Computed values

crystal & space group & case & functional & lowest of the three local vibrational mode energies of B (host atoms fixed) [meV] & B vibrational energy ħω (middle of three modes, frozen host lattice) [meV] & highest B vibrational frequency ħω in the rigid-lattice approximation [meV] \\
\hline
cubic hafnium carbide (HfC) & Fm-3m, no. 225 & one B atom captured by the C monovacancy, boron with 6 Hf in its first coordination shell & r2SCAN & 74 & 74 & 74 \\